[RPBE ΔSCF on r²SCAN+rVV10 geometries] clean C54-TiSi₂(001), surface Ti atom (bonded to 8 Si, and to F of the adsorbate; 0.1 Å above the adsorbate-free surface's top heavy atom; one of 2 alike) beside reacted F2 (split into 2 × F (on Ti)), at a coverage of 0.64/nm² (remark: its lab check passed, but had no case like this; the thin slab distorts; the surface is metastable, as it has a lower form; its calibration, in a metal, may not carry over; other products may be lower): binding energy of the Ti 2p3/2 photoemission line (zero at the Fermi level, calibrated using one measured line) = 454.48 eV